DFT results

formula	system	method	remark	result
tBuCOOH adsorbed on amorphous HfO2 with 6.7 OH per nm²	intact molecule, surface coverage 0.84 nm^-2	HSE06-D3//r²SCAN+rVV10	not checked against measurements; one small patch, and a learned potential made the glass; at best metastable, as a reacted form is lower in r2SCAN+rVV10	adsorption energy (negative if bound) -1.62 eV
Cu_i in amorphous WO3	defect charge +1, energetically preferred site of each cell, arithmetic mean over cells	r²SCAN	a learned potential made the glass	Q_B(Cu) 1.04 e; net magnetic moment (spin) 0 μ_B
InGaZnO4 (amorphous, low density, 5.53 g/cm³)	O atom (neighbours Zn at 1.91 Å (which has 4 O), Ga at 1.92 Å (5 O), Zn at 2.00 Å (4 O), Ga at 2.09 Å (4 O); 2.44 Å from the defect) at interstitial H (charge -1; as H on metal; nearest metals Ga at 1.6 Å, Zn at 2.0 Å, Ga at 2.6 Å, Zn at 3.1 Å and In at 3.2 Å)	r²SCAN ΔSCF	not checked against measurements; a learned potential made the glass; usually not the lowest form at this charge; without the cell's charged background, about 0.2 eV higher per unit of positive charge	O 1s core-level binding energy shift relative to the O average in the defect-free film -0.30 eV
an O vacancy near the interface of monoclinic HfO2(001) on amorphous SiO2	0.6 Å into the amorphous SiO2 from interface 1, at a site bonded to 1 Hf + 1 Si, Fermi level at the VBM of monoclinic HfO2, against O2 molecules	HSE06	one site in one model; not checked against measurements	defect formation energy E_f for q = +2 -3.00 eV; defect formation energy E_f for q = +1 1.87 eV; defect formation energy E_f for q = 0 5.25 eV; defect formation energy E_f for q = -1 10.80 eV; defect formation energy E_f for q = -2 16.74 eV
amorphous Al2O3 surface bearing 7.2 OH groups per nm²	reaction [C4H12NSi]* + Mo(cht)(CO)3 → [C4H12NSi]Mo(cht)(CO)2* + CO (Mo(cht)(CO)3 = tricarbonyl(cycloheptatriene)molybdenum) at a full inhibitor layer of bis(dimethylamino)dimethylsilane (bound by SiMe2(NMe2)2 + H* → SiC4H12N* + C2H7N; 1.8 per nm²), less one molecule per cell,, surface cell area 1.11 nm², p = 10 Pa	transition-state theory on r²SCAN+rVV10	not checked against measurements; from a constrained structure, not a true saddle; one patch of a glass that a learned potential made; the constraint may raise the top; the slab has a lower form; with estimated vibrations	log₁₀ of the Arrhenius prefactor for the surface reaction starting from the adsorbed state, in s⁻¹, at 250 °C 13.1; log10[k(250 °C)/s⁻¹] for the adsorbed precursor state reacting -4.9
the coincidence interface of tetragonal MoSi2(110) with TiN(001)	matched at 6:12 surface cells, rotated by 1.7°, TiN strained by 2.7% and -3.8%	r²SCAN	this method missed its lab check; an idealized interface; the partner is strained, as a thick film wouldn't be	interfacial work of adhesion 1.18 J m-2
a free-standing (110) film of 8 cation layers cut from polar orthorhombic (Pca21) ZrO2	polar axis c, with 4 H2O taken up on each face per 37 Å² cell	r²SCAN+rVV10	this method missed its lab check	specific surface energy (mean of both faces, relative to the crystal and free H2O at 0 K) -0.7 J m-2; energy of adsorption on the initially bare film, per H2O (negative when energetically favoured) -1.482 eV
a free-standing (110) film of 2 cation layers cut from non-polar orthorhombic (Pbcn) Hf0.5Zr0.5O2	indexed on a 5.0 × 5.7 × 5.2 Å cell, Hf and Zr in alternate planes, bare	LDA on r²SCAN+rVV10 geometries	not checked against measurements; the film left that phase as it relaxed, and what it became depends on the search	surface excess energy per unit area relative to the parent crystal, averaged over both sides 1.412 J m-2; energy above the bulk monoclinic (P21/c) polymorph 1059.9 meV per cation; absolute electrostatic potential energy difference between the vacuum regions on either side of the slab 0.00 eV